Computed values

formula  space group  functional  remark  formation energy per atom [eV atom⁻¹]
In$_5$GaP$_6$  C2  PBEsol  -  -0.2
KNaMoO$_2$F$_4$  P4/nmm  BLYP  doubtful: it includes the strain energy of another functional's geometry  -2.6
AsSe$_2$  C2/m  r2SCAN+D3(BJ)  -  -0.1
Co$_2$PdCu$_3$Sn$_2$  Fmmm  r²SCAN  doubtful  0.0